Relaxed structures from a DFT study of the reaction C2H2(g) → C2H2* (addition to dangling bonds; one C atom bonds to each site) at two neighbouring rebonded atoms at a step's foot (bare Si and bare Si) on clean Si(001)-2×1 with rebonded SB steps

They can include metastable forms and reference structures, such as a clean host or a free molecule. Learned potentials proposed many of the starting structures, and made any amorphous part.

A slab (C2H66Si204), relaxed in r2SCAN+rVV10 with the first 128 atoms held:
272
Lattice="15.3748 0 0 0 30.7495 0 0 0 22.5" pbc="T T F"
H 1.922 0.789 6
H 5.766 0.789 6
H 9.609 0.789 6
H 13.453 0.789 6
H 1.922 3.055 6
H 5.766 3.055 6
H 9.609 3.055 6
H 13.453 3.055 6
H 1.922 4.633 6
H 5.766 4.633 6
H 9.609 4.633 6
H 13.453 4.633 6
H 1.922 6.899 6
H 5.766 6.899 6
H 9.609 6.899 6
H 13.453 6.899 6
H 1.922 8.476 6
H 5.766 8.476 6
H 9.609 8.476 6
H 13.453 8.476 6
H 1.922 10.742 6
H 5.766 10.742 6
H 9.609 10.742 6
H 13.453 10.742 6
H 1.922 12.32 6
H 5.766 12.32 6
H 9.609 12.32 6
H 13.453 12.32 6
H 1.922 14.586 6
H 5.766 14.586 6
H 9.609 14.586 6
H 13.453 14.586 6
H 1.922 16.164 6
H 5.766 16.164 6
H 9.609 16.164 6
H 13.453 16.164 6
H 1.922 18.43 6
H 5.766 18.43 6
H 9.609 18.43 6
H 13.453 18.43 6
H 1.922 20.007 6
H 5.766 20.007 6
H 9.609 20.007 6
H 13.453 20.007 6
H 1.922 22.273 6
H 5.766 22.273 6
H 9.609 22.273 6
H 13.453 22.273 6
H 1.922 23.851 6
H 5.766 23.851 6
H 9.609 23.851 6
H 13.453 23.851 6
H 1.922 26.117 6
H 5.766 26.117 6
H 9.609 26.117 6
H 13.453 26.117 6
H 1.922 27.695 6
H 5.766 27.695 6
H 9.609 27.695 6
H 13.453 27.695 6
H 1.922 29.961 6
H 5.766 29.961 6
H 9.609 29.961 6
H 13.453 29.961 6
Si 1.922 1.922 6.968
Si 5.766 1.922 6.968
Si 9.609 1.922 6.968
Si 13.453 1.922 6.968
Si 1.922 5.766 6.968
Si 5.766 5.766 6.968
Si 9.609 5.766 6.968
Si 13.453 5.766 6.968
Si 1.922 9.609 6.968
Si 5.766 9.609 6.968
Si 9.609 9.609 6.968
Si 13.453 9.609 6.968
Si 1.922 13.453 6.968
Si 5.766 13.453 6.968
Si 9.609 13.453 6.968
Si 13.453 13.453 6.968
Si 1.922 17.297 6.968
Si 5.766 17.297 6.968
Si 9.609 17.297 6.968
Si 13.453 17.297 6.968
Si 1.922 21.14 6.968
Si 5.766 21.14 6.968
Si 9.609 21.14 6.968
Si 13.453 21.14 6.968
Si 1.922 24.984 6.968
Si 5.766 24.984 6.968
Si 9.609 24.984 6.968
Si 13.453 24.984 6.968
Si 1.922 28.828 6.968
Si 5.766 28.828 6.968
Si 9.609 28.828 6.968
Si 13.453 28.828 6.968
Si 0 1.922 8.327
Si 3.844 1.922 8.327
Si 7.687 1.922 8.327
Si 11.531 1.922 8.327
Si 0 5.766 8.327
Si 3.844 5.766 8.327
Si 7.687 5.766 8.327
Si 11.531 5.766 8.327
Si 0 9.609 8.327
Si 3.844 9.609 8.327
Si 7.687 9.609 8.327
Si 11.531 9.609 8.327
Si 0 13.453 8.327
Si 3.844 13.453 8.327
Si 7.687 13.453 8.327
Si 11.531 13.453 8.327
Si 0 17.297 8.327
Si 3.844 17.297 8.327
Si 7.687 17.297 8.327
Si 11.531 17.297 8.327
Si 0 21.14 8.327
Si 3.844 21.14 8.327
Si 7.687 21.14 8.327
Si 11.531 21.14 8.327
Si 0 24.984 8.327
Si 3.844 24.984 8.327
Si 7.687 24.984 8.327
Si 11.531 24.984 8.327
Si 0 28.828 8.327
Si 3.844 28.828 8.327
Si 7.687 28.828 8.327
Si 11.531 28.828 8.327
Si 0 3.834 9.615
Si 7.686 3.834 9.616
Si 3.843 3.854 9.615
Si 11.528 3.854 9.616
Si 3.896 11.506 9.648
Si 7.643 11.537 9.587
Si 11.601 11.529 9.577
Si 0.013 26.907 9.618
Si 3.89 26.923 9.618
Si 7.7 26.907 9.618
Si 11.578 26.923 9.618
Si 0.003 11.518 9.653
Si 3.86 15.372 9.681
Si 7.656 15.375 9.673
Si 11.544 15.376 9.672
Si 15.346 15.372 9.676
Si 3.874 19.218 9.716
Si 7.656 19.219 9.71
Si 11.559 19.219 9.716
Si 15.342 19.218 9.711
Si 3.853 23.06 9.674
Si 7.652 23.063 9.671
Si 11.541 23.061 9.674
Si 15.341 23.063 9.671
Si 3.854 7.719 9.802
Si 7.665 7.694 9.782
Si 11.537 7.704 9.77
Si 15.371 7.711 9.809
Si 3.84 30.736 9.793
Si 7.685 30.724 9.783
Si 11.527 30.736 9.793
Si 15.372 30.724 9.783
Si 9.631 11.561 10.719
Si 1.921 3.843 10.939
Si 5.764 3.844 10.94
Si 9.607 3.845 10.942
Si 13.451 3.839 10.937
Si 1.955 11.489 10.93
Si 1.954 26.944 10.887
Si 9.643 26.947 10.886
Si 5.803 11.514 11.018
Si 13.45 11.53 11.006
Si 1.91 15.345 10.972
Si 9.599 15.373 10.962
Si 1.916 19.215 11.011
Si 9.603 19.225 11.013
Si 1.907 23.078 10.964
Si 9.593 23.084 10.962
Si 5.802 26.867 10.97
Si 13.491 26.867 10.97
Si 5.759 15.384 11.092
Si 13.438 15.401 11.083
Si 5.748 23.026 11.08
Si 13.436 23.026 11.08
Si 1.926 7.741 11.245
Si 9.604 7.701 11.164
Si 13.432 7.746 11.25
Si 5.769 19.215 11.184
Si 13.453 19.216 11.186
Si 1.911 30.701 11.227
Si 5.768 30.687 11.226
Si 9.598 30.702 11.227
Si 13.455 30.686 11.226
Si 5.773 7.777 11.271
Si 9.599 13.378 12.14
Si 9.586 9.848 12.213
Si 1.938 13.39 12.247
Si 1.926 25.048 12.204
Si 9.611 25.052 12.204
Si 1.905 17.26 12.309
Si 9.592 17.274 12.322
Si 1.902 21.168 12.313
Si 9.587 21.177 12.311
Si 5.776 13.417 12.373
Si 13.423 13.434 12.363
Si 5.734 24.985 12.357
Si 13.421 24.985 12.357
Si 1.815 2.009 12.456
Si 5.868 2.001 12.455
Si 9.5 2.009 12.458
Si 13.552 2.001 12.454
Si 2.029 5.675 12.46
Si 5.659 5.687 12.453
Si 9.71 5.683 12.46
Si 13.341 5.674 12.458
Si 1.999 28.643 12.538
Si 9.686 28.645 12.537
Si 2.012 9.783 12.598
Si 13.34 9.79 12.642
Si 5.776 17.247 12.555
Si 13.462 17.251 12.562
Si 5.776 21.179 12.559
Si 13.462 21.181 12.56
Si 5.66 28.626 12.552
Si 13.348 28.626 12.552
Si 5.8 9.824 12.666
Si 3.843 2.9 13.193
Si 11.527 2.901 13.193
Si 7.681 4.784 13.188
Si 15.373 4.784 13.19
Si 7.68 27.732 13.346
Si 15.368 27.733 13.348
Si 0.011 10.685 13.463
Si 3.839 12.92 13.639
Si 11.454 12.994 13.576
Si 0.03 13.13 13.593
Si 7.772 13.069 13.573
Si 0.036 25.277 13.571
Si 7.722 25.28 13.573
Si 3.801 25.504 13.614
Si 11.489 25.512 13.613
Si 11.254 10.535 13.705
Si 7.908 10.569 13.705
Si 0.109 17.112 13.832
Si 3.747 17.12 13.796
Si 7.79 17.119 13.842
Si 11.433 17.145 13.812
Si 0.107 21.33 13.837
Si 3.744 21.31 13.798
Si 7.794 21.342 13.838
Si 11.429 21.329 13.796
Si 7.683 2.556 13.904
Si 15.37 2.556 13.898
Si 3.848 5.128 13.905
Si 11.527 5.131 13.909
Si 3.866 10.438 13.984
Si 3.813 27.995 13.985
Si 11.5 28 13.986
Si 2.904 14.932 14.411
Si 10.537 14.996 14.45
Si 2.874 23.491 14.405
Si 10.552 23.506 14.403
Si 2.907 19.214 14.541
Si 10.59 19.239 14.543
Si 0.687 19.219 14.828
Si 8.369 19.232 14.828
Si 8.326 15.007 14.945
Si 0.666 15.021 14.987
Si 0.651 23.413 15.018
Si 8.33 23.422 15.036
C 8.913 10.07 15.259
C 10.268 10.055 15.269
H 8.403 9.879 16.203
H 10.772 9.857 16.214

A slab (C2H66Si204), relaxed in r2SCAN+rVV10 with the first 128 atoms held:
272
Lattice="15.3748 0 0 0 30.7495 0 0 0 22.5" pbc="T T F"
H 1.922 0.789 6
H 5.766 0.789 6
H 9.609 0.789 6
H 13.453 0.789 6
H 1.922 3.055 6
H 5.766 3.055 6
H 9.609 3.055 6
H 13.453 3.055 6
H 1.922 4.633 6
H 5.766 4.633 6
H 9.609 4.633 6
H 13.453 4.633 6
H 1.922 6.899 6
H 5.766 6.899 6
H 9.609 6.899 6
H 13.453 6.899 6
H 1.922 8.476 6
H 5.766 8.476 6
H 9.609 8.476 6
H 13.453 8.476 6
H 1.922 10.742 6
H 5.766 10.742 6
H 9.609 10.742 6
H 13.453 10.742 6
H 1.922 12.32 6
H 5.766 12.32 6
H 9.609 12.32 6
H 13.453 12.32 6
H 1.922 14.586 6
H 5.766 14.586 6
H 9.609 14.586 6
H 13.453 14.586 6
H 1.922 16.164 6
H 5.766 16.164 6
H 9.609 16.164 6
H 13.453 16.164 6
H 1.922 18.43 6
H 5.766 18.43 6
H 9.609 18.43 6
H 13.453 18.43 6
H 1.922 20.007 6
H 5.766 20.007 6
H 9.609 20.007 6
H 13.453 20.007 6
H 1.922 22.273 6
H 5.766 22.273 6
H 9.609 22.273 6
H 13.453 22.273 6
H 1.922 23.851 6
H 5.766 23.851 6
H 9.609 23.851 6
H 13.453 23.851 6
H 1.922 26.117 6
H 5.766 26.117 6
H 9.609 26.117 6
H 13.453 26.117 6
H 1.922 27.695 6
H 5.766 27.695 6
H 9.609 27.695 6
H 13.453 27.695 6
H 1.922 29.961 6
H 5.766 29.961 6
H 9.609 29.961 6
H 13.453 29.961 6
Si 1.922 1.922 6.968
Si 5.766 1.922 6.968
Si 9.609 1.922 6.968
Si 13.453 1.922 6.968
Si 1.922 5.766 6.968
Si 5.766 5.766 6.968
Si 9.609 5.766 6.968
Si 13.453 5.766 6.968
Si 1.922 9.609 6.968
Si 5.766 9.609 6.968
Si 9.609 9.609 6.968
Si 13.453 9.609 6.968
Si 1.922 13.453 6.968
Si 5.766 13.453 6.968
Si 9.609 13.453 6.968
Si 13.453 13.453 6.968
Si 1.922 17.297 6.968
Si 5.766 17.297 6.968
Si 9.609 17.297 6.968
Si 13.453 17.297 6.968
Si 1.922 21.14 6.968
Si 5.766 21.14 6.968
Si 9.609 21.14 6.968
Si 13.453 21.14 6.968
Si 1.922 24.984 6.968
Si 5.766 24.984 6.968
Si 9.609 24.984 6.968
Si 13.453 24.984 6.968
Si 1.922 28.828 6.968
Si 5.766 28.828 6.968
Si 9.609 28.828 6.968
Si 13.453 28.828 6.968
Si 0 1.922 8.327
Si 3.844 1.922 8.327
Si 7.687 1.922 8.327
Si 11.531 1.922 8.327
Si 0 5.766 8.327
Si 3.844 5.766 8.327
Si 7.687 5.766 8.327
Si 11.531 5.766 8.327
Si 0 9.609 8.327
Si 3.844 9.609 8.327
Si 7.687 9.609 8.327
Si 11.531 9.609 8.327
Si 0 13.453 8.327
Si 3.844 13.453 8.327
Si 7.687 13.453 8.327
Si 11.531 13.453 8.327
Si 0 17.297 8.327
Si 3.844 17.297 8.327
Si 7.687 17.297 8.327
Si 11.531 17.297 8.327
Si 0 21.14 8.327
Si 3.844 21.14 8.327
Si 7.687 21.14 8.327
Si 11.531 21.14 8.327
Si 0 24.984 8.327
Si 3.844 24.984 8.327
Si 7.687 24.984 8.327
Si 11.531 24.984 8.327
Si 0 28.828 8.327
Si 3.844 28.828 8.327
Si 7.687 28.828 8.327
Si 11.531 28.828 8.327
Si 7.686 3.834 9.616
Si 15.373 3.833 9.615
Si 3.844 3.854 9.615
Si 11.528 3.853 9.615
Si 3.861 11.53 9.576
Si 7.736 11.537 9.588
Si 0.012 26.907 9.618
Si 3.891 26.923 9.618
Si 7.701 26.908 9.618
Si 11.578 26.923 9.618
Si 0.012 11.517 9.652
Si 11.554 11.503 9.655
Si 3.857 15.377 9.67
Si 7.662 15.377 9.668
Si 11.536 15.374 9.678
Si 15.339 15.373 9.678
Si 3.874 19.219 9.716
Si 7.656 19.219 9.711
Si 11.558 19.217 9.718
Si 15.339 19.218 9.712
Si 3.853 23.061 9.674
Si 7.653 23.063 9.671
Si 11.539 23.061 9.673
Si 15.339 23.063 9.672
Si 3.833 7.703 9.768
Si 7.708 7.696 9.783
Si 11.513 7.719 9.802
Si 15.373 7.709 9.807
Si 3.84 30.736 9.793
Si 7.684 30.724 9.783
Si 11.526 30.736 9.792
Si 15.372 30.724 9.783
Si 5.791 11.655 10.815
Si 1.921 3.837 10.936
Si 5.764 3.847 10.941
Si 9.607 3.842 10.941
Si 13.45 3.84 10.938
Si 1.979 11.439 10.916
Si 9.616 11.421 10.94
Si 1.954 26.945 10.885
Si 9.642 26.944 10.886
Si 13.484 11.556 11.016
Si 1.912 15.347 10.963
Si 9.592 15.329 10.976
Si 1.915 19.216 11.01
Si 9.602 19.208 11.016
Si 1.906 23.079 10.963
Si 9.593 23.078 10.963
Si 5.803 26.87 10.97
Si 13.49 26.867 10.971
Si 5.756 15.435 11.064
Si 13.432 15.401 11.089
Si 5.749 23.031 11.079
Si 13.434 23.026 11.079
Si 1.935 7.723 11.245
Si 5.764 7.721 11.161
Si 13.44 7.745 11.241
Si 5.767 19.228 11.184
Si 13.451 19.213 11.19
Si 1.911 30.7 11.227
Si 5.767 30.688 11.226
Si 9.597 30.701 11.228
Si 13.454 30.686 11.225
Si 9.595 7.764 11.278
Si 5.777 9.873 12.231
Si 9.588 13.346 12.205
Si 1.927 13.364 12.19
Si 1.924 25.049 12.203
Si 9.611 25.048 12.203
Si 5.777 13.465 12.303
Si 9.584 17.248 12.318
Si 1.899 17.26 12.313
Si 1.899 21.168 12.314
Si 9.586 21.166 12.31
Si 13.411 13.451 12.388
Si 5.734 24.989 12.357
Si 13.418 24.984 12.357
Si 1.813 2.006 12.458
Si 5.866 2.003 12.454
Si 9.496 2.007 12.458
Si 13.55 2 12.452
Si 2.031 5.663 12.46
Si 5.663 5.693 12.456
Si 9.714 5.678 12.456
Si 13.341 5.677 12.459
Si 1.998 28.643 12.536
Si 9.685 28.643 12.537
Si 2.019 9.759 12.616
Si 13.337 9.784 12.614
Si 13.449 17.248 12.569
Si 5.779 17.268 12.556
Si 5.778 21.189 12.559
Si 13.455 21.181 12.559
Si 5.66 28.628 12.553
Si 13.345 28.627 12.553
Si 9.553 9.803 12.662
Si 3.842 2.901 13.193
Si 11.524 2.897 13.194
Si 7.687 4.785 13.188
Si 15.37 4.781 13.19
Si 7.68 27.731 13.348
Si 15.365 27.734 13.345
Si 15.355 10.685 13.422
Si 11.464 12.927 13.623
Si 3.839 12.993 13.558
Si 7.712 13.086 13.58
Si 0.044 13.156 13.579
Si 0.034 25.279 13.569
Si 7.723 25.278 13.573
Si 3.801 25.51 13.612
Si 11.487 25.505 13.614
Si 4.071 10.527 13.701
Si 7.46 10.586 13.714
Si 0.103 17.11 13.84
Si 3.746 17.146 13.792
Si 7.787 17.101 13.844
Si 11.417 17.113 13.816
Si 0.099 21.341 13.835
Si 3.745 21.326 13.796
Si 7.796 21.333 13.837
Si 11.424 21.312 13.798
Si 7.678 2.557 13.905
Si 15.367 2.553 13.899
Si 3.85 5.131 13.909
Si 11.527 5.124 13.908
Si 11.458 10.448 13.985
Si 3.811 27.998 13.986
Si 11.498 27.995 13.986
Si 10.527 14.939 14.432
Si 2.877 14.976 14.421
Si 2.868 23.502 14.405
Si 10.553 23.494 14.403
Si 2.904 19.236 14.538
Si 10.584 19.217 14.537
Si 0.682 19.226 14.809
Si 8.365 19.22 14.824
Si 0.658 15.025 15.016
Si 8.3 15.002 14.984
Si 0.645 23.42 15.025
Si 8.332 23.416 15.031
C 5.074 10.11 15.273
C 6.431 10.131 15.27
H 4.572 9.952 16.227
H 6.93 9.987 16.229

A slab (C2H66Si204), relaxed in r2SCAN+rVV10 with the first 128 atoms held:
272
Lattice="15.3748 0 0 0 30.7495 0 0 0 22.5" pbc="T T F"
H 1.922 0.789 6
H 5.766 0.789 6
H 9.609 0.789 6
H 13.453 0.789 6
H 1.922 3.055 6
H 5.766 3.055 6
H 9.609 3.055 6
H 13.453 3.055 6
H 1.922 4.633 6
H 5.766 4.633 6
H 9.609 4.633 6
H 13.453 4.633 6
H 1.922 6.899 6
H 5.766 6.899 6
H 9.609 6.899 6
H 13.453 6.899 6
H 1.922 8.476 6
H 5.766 8.476 6
H 9.609 8.476 6
H 13.453 8.476 6
H 1.922 10.742 6
H 5.766 10.742 6
H 9.609 10.742 6
H 13.453 10.742 6
H 1.922 12.32 6
H 5.766 12.32 6
H 9.609 12.32 6
H 13.453 12.32 6
H 1.922 14.586 6
H 5.766 14.586 6
H 9.609 14.586 6
H 13.453 14.586 6
H 1.922 16.164 6
H 5.766 16.164 6
H 9.609 16.164 6
H 13.453 16.164 6
H 1.922 18.43 6
H 5.766 18.43 6
H 9.609 18.43 6
H 13.453 18.43 6
H 1.922 20.007 6
H 5.766 20.007 6
H 9.609 20.007 6
H 13.453 20.007 6
H 1.922 22.273 6
H 5.766 22.273 6
H 9.609 22.273 6
H 13.453 22.273 6
H 1.922 23.851 6
H 5.766 23.851 6
H 9.609 23.851 6
H 13.453 23.851 6
H 1.922 26.117 6
H 5.766 26.117 6
H 9.609 26.117 6
H 13.453 26.117 6
H 1.922 27.695 6
H 5.766 27.695 6
H 9.609 27.695 6
H 13.453 27.695 6
H 1.922 29.961 6
H 5.766 29.961 6
H 9.609 29.961 6
H 13.453 29.961 6
Si 1.922 1.922 6.968
Si 5.766 1.922 6.968
Si 9.609 1.922 6.968
Si 13.453 1.922 6.968
Si 1.922 5.766 6.968
Si 5.766 5.766 6.968
Si 9.609 5.766 6.968
Si 13.453 5.766 6.968
Si 1.922 9.609 6.968
Si 5.766 9.609 6.968
Si 9.609 9.609 6.968
Si 13.453 9.609 6.968
Si 1.922 13.453 6.968
Si 5.766 13.453 6.968
Si 9.609 13.453 6.968
Si 13.453 13.453 6.968
Si 1.922 17.297 6.968
Si 5.766 17.297 6.968
Si 9.609 17.297 6.968
Si 13.453 17.297 6.968
Si 1.922 21.14 6.968
Si 5.766 21.14 6.968
Si 9.609 21.14 6.968
Si 13.453 21.14 6.968
Si 1.922 24.984 6.968
Si 5.766 24.984 6.968
Si 9.609 24.984 6.968
Si 13.453 24.984 6.968
Si 1.922 28.828 6.968
Si 5.766 28.828 6.968
Si 9.609 28.828 6.968
Si 13.453 28.828 6.968
Si 0 1.922 8.327
Si 3.844 1.922 8.327
Si 7.687 1.922 8.327
Si 11.531 1.922 8.327
Si 0 5.766 8.327
Si 3.844 5.766 8.327
Si 7.687 5.766 8.327
Si 11.531 5.766 8.327
Si 0 9.609 8.327
Si 3.844 9.609 8.327
Si 7.687 9.609 8.327
Si 11.531 9.609 8.327
Si 0 13.453 8.327
Si 3.844 13.453 8.327
Si 7.687 13.453 8.327
Si 11.531 13.453 8.327
Si 0 17.297 8.327
Si 3.844 17.297 8.327
Si 7.687 17.297 8.327
Si 11.531 17.297 8.327
Si 0 21.14 8.327
Si 3.844 21.14 8.327
Si 7.687 21.14 8.327
Si 11.531 21.14 8.327
Si 0 24.984 8.327
Si 3.844 24.984 8.327
Si 7.687 24.984 8.327
Si 11.531 24.984 8.327
Si 0 28.828 8.327
Si 3.844 28.828 8.327
Si 7.687 28.828 8.327
Si 11.531 28.828 8.327
Si -0.001 3.833 9.616
Si 7.686 3.832 9.615
Si 3.839 3.852 9.613
Si 11.532 3.853 9.613
Si 3.909 11.519 9.643
Si 7.691 11.524 9.634
Si 11.539 11.521 9.646
Si 15.372 11.532 9.629
Si 0.017 26.908 9.617
Si 3.892 26.923 9.617
Si 7.704 26.907 9.618
Si 11.583 26.924 9.616
Si 3.801 7.69 9.742
Si 11.554 7.694 9.749
Si 3.863 15.375 9.685
Si 7.656 15.372 9.684
Si 11.522 15.372 9.689
Si 15.336 15.375 9.675
Si 3.875 19.222 9.711
Si 7.657 19.221 9.708
Si 11.573 19.226 9.707
Si 15.352 19.222 9.706
Si 3.857 23.062 9.673
Si 7.655 23.065 9.668
Si 11.552 23.066 9.666
Si 15.349 23.065 9.669
Si 7.682 7.694 9.77
Si 15.365 7.705 9.798
Si 3.84 30.737 9.793
Si 7.684 30.724 9.783
Si 11.528 30.737 9.793
Si 15.373 30.725 9.782
Si 1.92 3.843 10.939
Si 5.761 3.826 10.934
Si 9.61 3.829 10.933
Si 13.451 3.846 10.94
Si 1.953 11.494 10.887
Si 9.605 23.096 10.943
Si 1.958 26.947 10.886
Si 9.649 26.947 10.884
Si 9.598 11.499 10.951
Si 5.828 11.565 11.032
Si 13.463 11.584 10.989
Si 9.58 15.325 11.008
Si 1.907 15.356 10.964
Si 1.922 19.22 11.011
Si 9.617 19.24 10.993
Si 1.912 23.082 10.964
Si 5.804 26.868 10.966
Si 13.495 26.875 10.967
Si 5.71 7.681 11.133
Si 9.643 7.68 11.149
Si 5.758 15.392 11.108
Si 13.428 15.421 11.084
Si 5.752 23.031 11.079
Si 13.445 23.04 11.073
Si 1.912 7.736 11.228
Si 13.438 7.758 11.235
Si 5.764 19.228 11.176
Si 13.468 19.237 11.173
Si 1.911 30.701 11.227
Si 5.767 30.683 11.226
Si 9.598 30.699 11.227
Si 13.456 30.69 11.224
Si 1.917 13.389 12.211
Si 1.931 25.052 12.204
Si 9.618 25.054 12.203
Si 9.529 13.373 12.332
Si 1.912 17.267 12.313
Si 9.602 17.29 12.291
Si 1.912 21.172 12.314
Si 9.597 21.202 12.29
Si 5.636 5.671 12.434
Si 9.726 5.668 12.436
Si 13.386 13.471 12.38
Si 5.736 24.99 12.355
Si 13.429 24.995 12.354
Si 1.811 2.008 12.457
Si 5.862 1.996 12.456
Si 9.502 2.005 12.458
Si 13.553 2.003 12.454
Si 2.024 5.677 12.454
Si 13.339 5.689 12.455
Si 5.551 9.674 12.455
Si 9.774 9.68 12.468
Si 1.994 9.796 12.541
Si 5.762 13.454 12.451
Si 13.475 17.285 12.546
Si 13.475 21.199 12.549
Si 2.002 28.646 12.538
Si 5.659 28.624 12.548
Si 9.69 28.646 12.536
Si 13.352 28.632 12.55
Si 13.314 9.822 12.578
Si 5.788 17.28 12.559
Si 5.79 21.19 12.559
Si 3.837 2.901 13.191
Si 11.529 2.902 13.191
Si 7.68 4.808 13.162
Si 15.367 4.791 13.187
Si 7.657 9.972 13.347
Si 7.682 27.741 13.343
Si 15.371 27.737 13.348
Si 15.351 10.704 13.356
Si 3.786 12.907 13.625
Si 0.017 13.164 13.57
Si 0.042 25.283 13.572
Si 7.725 25.297 13.566
Si 3.806 25.508 13.614
Si 11.502 25.531 13.61
Si 11.454 12.994 13.668
Si 7.692 13.507 13.836
Si 0.111 17.111 13.831
Si 3.755 17.124 13.8
Si 11.452 17.21 13.789
Si 7.822 17.342 13.823
Si 0.114 21.342 13.834
Si 3.756 21.315 13.798
Si 7.819 21.385 13.82
Si 11.444 21.367 13.779
Si 7.68 2.585 13.887
Si 15.368 2.563 13.901
Si 3.838 5.133 13.907
Si 11.527 5.133 13.906
Si 3.813 10.4 13.993
Si 11.467 10.441 14.029
Si 3.815 27.998 13.986
Si 11.506 28.013 13.986
Si 2.875 14.934 14.403
Si 2.879 23.495 14.405
Si 10.558 23.534 14.394
Si 10.556 15.072 14.45
Si 2.919 19.22 14.543
Si 10.544 19.297 14.504
Si 0.697 19.225 14.804
C 7.601 10.838 14.974
Si 0.65 15.027 15.013
Si 8.339 19.359 14.979
Si 0.656 23.42 15.023
Si 8.333 23.452 15.031
Si 8.353 15.396 15.056
C 7.597 12.166 15.152
H 7.508 10.186 15.847
H 7.512 12.549 16.171
